Compound, Case, Theory, Remark, Result
Mo(110) (clean surface), "I atom (bonded to 3 Mo of the surface; one of 4 alike) of reacted SiI4 (split into Si (on Mo) and 4 × I (on Mo)), coverage 0.89 per nm²", r2SCAN on r2SCAN+rVV10 geometries, other products may be lower, "Bader charge of I (ground state) -0.41 e; Bader charge of I (with the core hole, counting its charge) -0.06 e; adsorbate's gain of Bader electrons with the core hole (which overstates the charge transfer) 0.76; range of the initial-state I 3d5/2 shifts over the like atoms (highest less lowest) 0.13 eV"
bare GaN (10-10) substrate, "I atom (in H2ISi; bonded to Si, and to Ga of the surface) of reacted SiH2I2 (split into H2ISi (on Ga and N) and I (on Ga)), coverage 1.01 per nm²", r2SCAN on r2SCAN+rVV10 geometries, other products may be lower, "Bader charge of I (ground state) -0.48 e; Bader charge of I (with the core hole, counting its charge) 0.12 e; adsorbate's gain of Bader electrons with the core hole (which overstates the charge transfer) 0.27"